First-principles data

AlN (wurtzite), Mg content 16.7% and Hf content 16.7% of cation sites, (0001) film, equibiaxial strain -3%, one SQS realization, cell contents Al$_{32}$Mg$_{8}$Hf$_{8}$N$_{48}$ by r2SCAN meta-GGA (remark: not checked against measurements) -> clamped static relative permittivity perpendicular to the c axis 8.70, κ$_{33}$ (static, fixed strain) 10.60
copper dialuminide (No. 140), F_i-O_i defect pair, θ-phase structure, supercell of 96 sites, pair separation 4.47 Å, no shared host neighbors, F with 2 Al neighbors, O with 4 Al neighbors by r2SCAN meta-GGA (remark: not checked against measurements) -> E$_{b}$ (positive if bound) 0.010 eV
gaseous NiCp, name: (cyclopentadienyl)nickel by ωB97X-D3(BJ) -> E$_{ZPE}$ 2.239 eV
pristine Ru(0001), Si atom (bonded to H and 3 Cl) of intact adsorbed SiHCl3, θ = 0.99 nm⁻² by r²SCAN+rVV10 (remark: at best metastable, as a reacted form is lower) -> bond length d(Si-H) 1.47 Å, bond length d(Si-Cl) 2.04 Å, height above the topmost non-hydrogen atom of the adsorbate-free surface 3.4 Å
the gas-phase dissociative ionization e⁻ + RuMeF3 → RuF3 + CH3⁺ + 2 e⁻ by r²SCAN-D4//ωB97X-D3(BJ) (remark: not checked against measurements; a ground state's spin is unsure) -> thermodynamic energy threshold E$_{thr}$ at 0 K 12.29 eV
wurtzite AlN (P63mc), Si on Al's site next to a vacancy of Al, in its lowest form at each charge by DD-r²SCAN (remark: not checked against measurements) -> Ω$_{rel}$ at q = 0 0.6 Å^3, biaxial strain coefficient of the formation energy, (001) plane, tensile strain positive, charge state q = 0 -14 meV/%, strain derivative of the defect formation energy for uniaxial stress along [100] (tensile strain positive), charge state 0, minimum over defect orientations -30 meV/%, rate of change of the formation energy with uniaxial-stress tensile strain along [100], q = 0, highest value over orientations 13 meV/%
bare W(110), bis(cyclopentadienyl)dimethylhafnium adsorbed on a full inhibitor layer of acetylacetone (enol) (bound by Hacac → C5H7O2* + ½ H2; 2.7 per nm²), 1.48 nm² cell, gas at 10 Pa by transition-state theory on rev-vdW-DF2//r²SCAN+rVV10 (remark: not checked against measurements; with estimated vibrations) -> log10 θ$_{eq}$ of the intact molecule at 250 °C, neglecting reactions -9.4
the gas-phase dissociative ionization e⁻ + FeH2(CO) → FeH2 + CO⁺ + 2 e⁻ by CCSD(T)//ωB97X-D3(BJ) (remark: not checked against measurements; a ground state's spin is unsure) -> thermodynamic energy threshold E$_{thr}$ at 0 K 14.40 eV
gas-phase reaction HfI → Hf + I by ωB97M(2)//PBE0-D3(BJ) (remark: not checked against measurements; spin-orbit coupling is treated only roughly) -> bond dissociation enthalpy at 298 K 309.6 kJ mol⁻¹
initially clean TiN(100) after O-for-N substitution at 8.4 nm⁻², removal of one surface atom as Ti(g), 0.71 nm² supercell by RPBE//r²SCAN+rVV10 (remark: not checked against measurements; an upper bound) -> E$_{rem}$, lowest value among the sites found, any ligands sourced from the surface 5.64 eV
single S adatom on the Cu(111) surface by transition-state theory on RPBE with r²SCAN+rVV10's prefactor (remark: the same calculation in r2SCAN+rVV10 missed its lab check on barriers) -> per-path rate constant for hopping in the lowest-barrier direction at 25 °C 5.5e+09 s⁻¹, per-path rate constant for hopping in the lowest-barrier direction at 100 °C 2.1e+10 s⁻¹, per-path rate constant for hopping in the lowest-barrier direction at 250 °C 9.8e+10 s⁻¹
Mo(NH$_{3}$)F$_{2}$_ads → MoF$_{2}$_ads + NH$_{3}$_ads on Mo$_{2}$N(001) (β phase, Mo/N surface termination) by harmonic transition-state theory on RPBE//rev-vdW-DF2 (remark: the program warned about an electronic state) -> log10 of the reverse rate constant in s⁻¹ at 300 °C, per site at unit coverages 7.5
amorphous InGaZnO$_{4}$, Ga atom (bonded to 4 O; 3.32 Å from the defect) at an O vacancy holding two H (charge +2; as one H on metal and a hydroxyl; the missing O was bonded to 3 In and 1 Zn; nearest metals In at 1.8 Å, Zn at 2.0 Å, In at 2.4 Å, In at 2.6 Å and Ga at 3.5 Å) by r2SCAN meta-GGA (remark: such values missed their lab check; a learned potential made the glass; includes a lasting rearrangement of the glass; the sign means little, as η is near 1) -> gallium-71 quadrupolar coupling C_Q -15.0 MHz, electric-field-gradient (EFG) asymmetry η 0.92
~[0.7 -0.7 0.5] fault (initially a 1/2[1 -1 1](1 1 0) APB) in NiAl (CsCl structure) by RPBE (remark: not checked against measurements; it slid to another displacement vector as it relaxed) -> interfacial energy of the antiphase boundary 0.448 J m⁻²
amorphous In-Ga mixed oxide with a molar In-to-Ga ratio of 1:1, Ga atom (bonded to 4 O; to 5 O without the defect; 2.34 Å from the defect) at interstitial H (charge +1; as a hydroxyl; nearest metals Ga at 2.3 Å, Ga at 2.3 Å, Ga at 2.5 Å, Ga at 2.9 Å and In at 3.2 Å) by r2SCAN meta-GGA (remark: such values missed their lab check; a learned potential made the glass) -> gallium-71 quadrupolar coupling C_Q 22.3 MHz, electric-field-gradient (EFG) asymmetry η 0.58
hydrolytic cleavage of the Ge-Ge bond of GeH(GeH$_{3}$)F-GeH$_{3}$ in liquid water (cluster model for Ge), in neat water with 3 additional explicit waters, associative route by LC-ωPBE-D3(BJ)/SMD//B3LYP-D4 (remark: this method missed its lab check; the change with temperature is unreliable; ωB97M-V's barriers for Ge and SiGe are far above those from measured etch rates) -> log10 of the reaction rate per bond in 1/s from the Eyring equation for pure water at 80 °C -10.9, log10 of the reaction rate per bond in 1/s from the Eyring equation for pure water at 160 °C -8.0